rev-vdW-DF2//r²SCAN+rVV10 predicts that the reaction Si-H* + MoO2Cl2 → Si-(MoO2Cl2·H)* on Si(100)-(2×1) with one Si–OH and one Si–H per dimer and all Si–OH sites along the same edge of the row (1.18 nm² cell) (remark: r2SCAN+rVV10 missed its lab check on barriers) has an activation barrier from the adsorbed state of 0.99 eV and a ΔE‡ relative to the separated reactants of 0.17 eV.
rev-vdW-DF2//r²SCAN+rVV10 predicts that the etch step (*O)2SiF2 + H2S(g) → (*O)SiF2(SH) + *OH (H2S breaking the Si-O back bond) on α-quartz SiO$_2$(0001) slab at a geminal hydroxyl coverage of 9.7 OH/nm² (1.44 nm² cell) (remark: r2SCAN+rVV10 missed its lab check on barriers; a higher saddle may lie on the way) has an activation energy from the adsorbed state of 1.93 eV, a saddle-point energy relative to the separated-reactant asymptote of 1.45 eV and a reverse activation energy of 1.06 eV.
HSE06-D3(BJ)//r²SCAN+rVV10 gives the etch step (*N)2(*NH)Si(OH) + HF(g) → (*N)2SiF(OH)···*NH2 (HF adding across the Si-N back bond (to *NH)) on β-Si$_3$N$_4$(0001) (NH$_2$: 6.0 nm⁻², NH: 6.0 nm⁻²) (1.50 nm² cell) (remark: r2SCAN+rVV10 missed its lab check on barriers; a higher saddle may lie on the way) an activation energy from the adsorbed state of 1.42 eV, a saddle-point energy relative to the separated-reactant asymptote of 0.74 eV and a reverse activation energy of 0.22 eV.
ωB97M-V//r²SCAN+rVV10 with a CCSD(T) cluster correction gives the etch step (*Ge)2(*SiH)GeH + HF(g) → (*Ge)2(*SiH)GeF + H2(g) (HF replacing H) on Si$_{0.5}$Ge$_{0.5}$(100)-2×1 capped with one H per dimer atom (1.22 nm² cell) (remark: r2SCAN+rVV10 missed its lab check on barriers; a lower path may exist; one random arrangement of the alloy) an activation energy from the adsorbed state of 1.85 eV, a saddle-point energy relative to the separated reactants of 1.66 eV, a reverse activation energy from the adsorbed products of 1.94 eV and a maximum energy climb along the path through desorption, from any state to a later one of 1.85 eV.